parawollastonite (CaSiO₃), point defect Li_Ca, Wyckoff 4e, x = 0.03, y = 0.12, z = 0.25 / r2SCAN with HSE06 band edges (remark: further charges may be stable) / unpaired electrons (charge 0) 1 / unpaired electrons (charge -1) 0.00
CdCuAgSiTe₄ (I4̄), point defect In_Cd / r2SCAN+rVV10 with HSE06 band edges / unpaired electrons (charge +1) 0.00 / unpaired electrons (charge 0) 1 / unpaired electrons (charge -1) 0.00
ordered Mg₀.₅Cd₀.₅Te₀.₂₅Se₀.₇₅ (C2), point defect In_Cd / r2SCAN+rVV10 with HSE06 band edges (remark: further charges may be stable) / unpaired electrons (charge +1) 0.00 / unpaired electrons (charge 0) 1
Ca₃AsCl₃ (Pm3̄m), point defect As_Cl / r2SCAN+rVV10 with HSE06 band edges / unpaired electrons (charge +1) 1 / unpaired electrons (charge 0) 2 / unpaired electrons (charge -1) 1 / unpaired electrons (charge -2) 0.00
Hf₃SiO₈ (I4̄2m), point defect Al_Hf, Wyckoff 4d, x = 0, y = 0.5, z = 0.25 / r2SCAN with HSE06 band edges / unpaired electrons (charge +1) 0.00 / unpaired electrons (charge 0) 1 / unpaired electrons (charge -1) 0.00
CaSc2O4 (Fd-3m), Ca vacancy / r2SCAN with HSE06 band edges / unpaired electrons (charge +4) 0.00 / unpaired electrons (charge +3) 1 / unpaired electrons (charge +2) 0.00 / unpaired electrons (charge -1) 1 / unpaired electrons (charge -2) 0.00
SnCa₂O₄ (Imma), point defect v_Sn / r2SCAN with HSE06 band edges (remark: further charges may be stable) / unpaired electrons (charge +2) 0.00 / unpaired electrons (charge +1) 1 / unpaired electrons (charge 0) 0.00 / unpaired electrons (charge -1) 1 / unpaired electrons (charge -2) 2 / unpaired electrons (charge -3) 1
Ta3O6N (Cm), N vacancy, site 2a at 0.94 0 0.79 / r2SCAN with HSE06 band edges (remark: further charges may be stable; By its imaginary polar vibration the perfect crystal would distort at 0 K, and these numbers are for the undistorted form) / unpaired electrons (charge +3) 0.00 / unpaired electrons (charge +2) 1 / unpaired electrons (charge +1) 0.00
TiMgCu₂S₄ (I4̄2m), point defect v_S / r2SCAN with HSE06 band edges / unpaired electrons (charge +2) 0.00 / unpaired electrons (charge +1) 1 / unpaired electrons (charge 0) 0.00 / unpaired electrons (charge -1) 1
Ga₂TeSe₄ (I4/m), point defect I_Se / r2SCAN+rVV10 with HSE06 band edges (remark: further charges may be stable) / unpaired electrons (charge +1) 0.00 / unpaired electrons (charge 0) 1
enargite Cu₃AsS₄, point defect Cuᵢ / r2SCAN with HSE06 band edges / unpaired electrons (charge +1) 0.00 / unpaired electrons (charge 0) 1 / unpaired electrons (charge -1) 0.00
IrBiSe (P2₁3), point defect v_Bi / r2SCAN with HSE06 band edges / unpaired electrons (charge +1) 0.00 / unpaired electrons (charge 0) 1 / unpaired electrons (charge -1) 2
ordered KMgAs₀.₅P₀.₅ (P4mm), point defect C_P / r2SCAN+rVV10 with HSE06 band edges / unpaired electrons (charge +1) 2 / unpaired electrons (charge 0) 1 / unpaired electrons (charge -1) 0.00
Al₄Ba₃O₉ (P1̄), point defect Cr_Al, 2i position, fractional coordinates 0.26, 0.72, 0.43 / r2SCAN with HSE06 band edges / unpaired electrons (charge +3) 0.00 / unpaired electrons (charge +2) 1 / unpaired electrons (charge +1) 2 / unpaired electrons (charge 0) 3 / unpaired electrons (charge -1) 4 / unpaired electrons (charge -2) 5
BaMo₄O₁₆P₂ (I4̄2m), point defect F_O, 8i position, fractional coordinates 0.14, 0.14, 0.22 / r2SCAN with HSE06 band edges (remark: further charges may be stable) / unpaired electrons (charge +1) 0.00 / unpaired electrons (charge 0) 1
ZnBe3Se4 (P-43m), Fe on Zn's site / r2SCAN with HSE06 band edges (remark: further charges may be stable) / unpaired electrons (charge +1) 5 / unpaired electrons (charge 0) 4 / unpaired electrons (charge -1) 3
Cu2InAlSe4 (I-42m), Co on Cu's site / r2SCAN with HSE06 band edges (remark: further charges may be stable) / unpaired electrons (charge +1) 3 / unpaired electrons (charge 0) 2
CaO2 (C2/c), Cl on O's site / r2SCAN with HSE06 band edges / unpaired electrons (charge +1) 0.00 / unpaired electrons (charge 0) 1 / unpaired electrons (charge -1) 0.00
anatase TiO₂, point defect Al_Ti / r2SCAN with HSE06 band edges / unpaired electrons (charge +3) 0.00 / unpaired electrons (charge +2) 1 / unpaired electrons (charge +1) 0.00 / unpaired electrons (charge -1) 0.00
La3CuSiSe7 (P63), La vacancy / r2SCAN+rVV10 with HSE06 band edges (remark: further charges may be stable) / unpaired electrons (charge +1) 0.00 / unpaired electrons (charge -2) 1 / unpaired electrons (charge -3) 0.00
ordered Sr₀.₂Ca₀.₈O (C2/m), point defect Mn_Ca, 4i position, fractional coordinates 0.4, 0, 0.6 / r2SCAN with HSE06 band edges / unpaired electrons (charge +2) 3 / unpaired electrons (charge +1) 4 / unpaired electrons (charge 0) 5
Mo₂Sr₅N₇ (P1̄), point defect v_Mo, 2i position, fractional coordinates 0.38, 0.79, 0.41 / r2SCAN with HSE06 band edges / unpaired electrons (charge 0) 0.00 / unpaired electrons (charge -1) 1 / unpaired electrons (charge -2) 0.00 / unpaired electrons (charge -3) 1
Mo₃InLiO₈ (P3m1), point defect In_Li / r2SCAN with HSE06 band edges (remark: further charges may be stable) / unpaired electrons (charge +2) 0.00 / unpaired electrons (charge +1) 1
GeTa₂O₆ (Cc), point defect Ge_Ta, 4a site at (0.16, 0.25, 0.37) / r2SCAN with HSE06 band edges (remark: further charges may be stable) / unpaired electrons (charge +1) 0.00 / unpaired electrons (charge 0) 1 / unpaired electrons (charge -1) 0.00
Ta4Co5As5 (I-4), Ge on As's site, site 8g at 0.09 0.21 0.75 / r2SCAN with HSE06 band edges / unpaired electrons (charge +1) 2 / unpaired electrons (charge 0) 1 / unpaired electrons (charge -1) 0.00
TiPbO₃ (C2/c), point defect F_O, crystallographic site 8f, atomic coordinates (0.14, 0.22, 0.85) / r2SCAN with HSE06 band edges (remark: further charges may be stable) / unpaired electrons (charge +1) 0.00 / unpaired electrons (charge 0) 1
LiNbO3-type SnMgO₃, point defect Sb_Sn / r2SCAN with HSE06 band edges (remark: further charges may be stable) / unpaired electrons (charge +1) 0.00 / unpaired electrons (charge 0) 1
Sb₂S₃ (C2/m), point defect v_S, 4i position, fractional coordinates 0.43, 0, 0.15 / r2SCAN+rVV10 with HSE06 band edges (remark: further charges may be stable) / unpaired electrons (charge +2) 0.00 / unpaired electrons (charge +1) 1 / unpaired electrons (charge 0) 0.00 / unpaired electrons (charge -2) 0.00
GaBeCuSe₃ (Cm), point defect Al_Be / r2SCAN with HSE06 band edges (remark: further charges may be stable) / unpaired electrons (charge +1) 0.00 / unpaired electrons (charge 0) 1
Nb₂Li₈O₉ (P1̄), point defect Mg_Li, 2i position, fractional coordinates 0.29, 0.63, 0.05 / r2SCAN with HSE06 band edges (remark: further charges may be stable) / unpaired electrons (charge +1) 0.00 / unpaired electrons (charge 0) 1
magnesite (MgCO3) (R-3c), Sc on Mg's site / r2SCAN with HSE06 band edges / unpaired electrons (charge +1) 0.00 / unpaired electrons (charge 0) 1 / unpaired electrons (charge -1) 0.00 / unpaired electrons (charge -2) 1 / unpaired electrons (charge -3) 0.00
W₂Ag₂O₇ (P1̄), point defect Cl_O, 2i position, fractional coordinates 0.17, 0.51, 0.7 / r2SCAN with HSE06 band edges / unpaired electrons (charge +1) 0.00 / unpaired electrons (charge 0) 1 / unpaired electrons (charge -1) 0.00